compound & space group & case & functional & remark & result \\
\hline
rhombohedral AuSbTe2 & R3m, no. 160 & -4.5% (11-20) biaxial strain & GGA-PBE & - & lattice parameter c 20.25 Å; mass density 8.907 g/cm^3; average nearest-neighbor distance 2.828 Å; min. Te–1NN distance 2.765 Å; maximum distance from Te to its first-shell neighbors 3.327 Å; strain perpendicular to the (11-20) plane 5.375 % \\
monoclinic ruthenium tetraoxide & C2/c, no. 15 & +0.75% (100) biaxial strain & r2SCAN+D3(BJ) & - & maximum distance from Ru to its first-shell neighbors 1.689 Å; strain perpendicular to the (100) plane -0.450 % \\
rhombohedral CrNbCN & R3m, no. 160 & - & vdW-DF & - & V/N 10.5 Å³/atom \\
trigonal SnSeTe & P-3m1, no. 164 & - & r2SCAN+D3(BJ) & - & formation energy from the elements -0.12 eV/atom \\
rhombohedral Cu3TeS3Cl & R3m, no. 160 & +0.5% (11-20) biaxial strain & PW91 & doubtful & directional harmonic mean hole mass ⟨1/mh*⟩⁻¹ 0.944 m_0 \\
tetragonal BiScAl2O6 & I-42m, no. 121 & at 4 GPa & GGA-PBEsol & - & lattice parameter a 5.150 Å; lattice parameter c 7.415 Å; mass density 6.822 g/cm^3; average nearest-neighbor distance 1.955 Å \\
tetragonal manganous oxide & P4_2/mmc, no. 131 & - & GGA-PBEsol & not the ground state & lowest q = 0 optical phonon frequency ν_opt (minus sign if imaginary) 202.3 cm⁻¹ \\
trigonal WSnHfSe6 & P3m1, no. 156 & at the lattice parameters of VSnHfSe6 & LDA & - & N(E) within ~0.2 eV of EF 0.229 states/eV per atom \\
tetragonal Pb2SSe & P4/mmm, no. 123 & - & SCAN & doubtful: it includes the strain energy of another functional's geometry & E − E(R3m) -233.5 meV/atom \\
orthorhombic triiron carbide & Pnma, no. 62 & +1.5% (100) biaxial strain & LDA & - & N(E) within ~0.4 eV of EF 0.820 states/eV per atom; spin polarization near the Fermi level -16.56 %; maximum local spin moment 1.962 Bohr magnetons \\
tetragonal Ge5SiN8 & I-4, no. 82 & - & LDA & without LO-TO splitting & ω_max(Γ) 882 cm⁻¹ \\
LaYGeI2 & - & two-dimensional (2D) nanosheet, ε_biax = +1.5% in plane & r²SCAN & doubtful & valence band maximum below the vacuum level 5.10 eV \\
monoclinic ScAl7N8 & Cm, no. 8 & - & GGA-PBEsol & - & average Sc-site bond length (4 nearest neighbors) 2.033 Å \\
tetragonal TiMoN & I4_1md, no. 109 & -2.4% [100] uniaxial strain & GGA-PBE & - & N(E) within ~0.2 eV of EF 0.796 states/eV per atom; ΔE vs. the undeformed cell 4.964 meV/atom; uniaxial normal stress (compression negative) -5.718 GPa \\
monoclinic ScMo2Cr & P2/m, no. 10 & +2% (100) biaxial strain & GGA-PBE & - & N(E) within ~0.2 eV of EF 1.070 states/eV per atom; average band velocity magnitude at EF 3.479 10⁵ m/s; ΔE vs. the undeformed cell 9.111 meV/atom; direction-averaged in-plane stress σip (positive for tension) 4.537 GPa \\
antiperovskite Sr3SnO & Pm-3m, no. 221 & -1% [110] uniaxial strain & GGA-PBE & - & lowest q = 0 optical phonon frequency ν_opt (minus sign if imaginary) 75.04 cm⁻¹ \\